Simulation summary

Within rev-vdW-DF2//r²SCAN+rVV10, the etch step *RuO3 + *F → RuO3F(g) (the Ru is an adatom, and takes F from the terrace) on Ru(0001) with 4.0×10¹⁴ cm⁻² F adsorbed on the terrace (1.01 nm² cell) (remark: not checked against measurements) is found to have a reaction energy with the product kept adsorbed in its lowest-energy geometry found of 0.44 eV.

A Si atom (in SiH3; bonded to 3 H, and to Co and Si of the surface) of reacted Si2H6 (split into SiH3 (on Co) and SiH3 (on Co and Si)) on CoSi₂(111) without adsorbates, its outer trilayer consisting of one Co plane between two Si planes (coverage 0.91 per nm²) was studied in RPBE ΔSCF on r²SCAN+rVV10 geometries (remark: not checked against measurements; other products may be lower), where its Si 2p3/2 binding energy shift with respect to Si bound to 3 H and another Si in gaseous Si₂H₆ (adsorbate-free surface's work function added) equals -1.58 eV.

Within PBEsol, the band of the antisymmetric C-H stretch of CH3 bonded to N (the lower in wavenumber of 2 such; 9 modes per cell) at the reacting site after the step Ge-H* + Hf(NMe2)4 → Ge-Hf(NMe2)3* + HNMe2 on H-passivated Ge(100)-2×1 surface made up of H–Ge–Ge–H dimers (1.3 nm² cell) (remark: the product may have lower forms) is found to have a ⟨d⟩ of the stretching bonds of 1.112 angstrom.

An O atom (bonded to 2 In and 2 Zn; 3.46 Å from the defect) at interstitial H (charge -1; as a hydroxyl; nearest metals Zn at 2.2 Å, In at 2.6 Å, Zn at 2.9 Å, In at 3.1 Å and In at 3.1 Å) in amorphous In-Zn oxide (In:Zn = 2:1) was studied in LAK on r²SCAN geometries (remark: such values missed their lab check; a learned potential made the glass; the structure isn't a minimum in HSE06; it may ionize in a larger cell; metals trap two of the electrons, and in HSE06 such forms are almost never as stable as charge +1; includes a lasting rearrangement of the glass), where its electric quadrupole coupling constant C_Q of the O-17 nucleus equals -2.54 MHz.